DFT results

the second transition state in the aqueous cleavage of the Si-As bond of SiH2(OH)-AsH2 (a cluster model of arsenic-doped silicon) by water (helped by NH3) (3 further explicit waters, etchant at 1 mol/L, associative path; at this point: Si-As breaks) was studied in B3LYP-D4/C-PCM, where its Si-As distance (bond to the leaving group) equals 2.932 Å and its magnitude of the imaginary frequency equals 57 cm-1.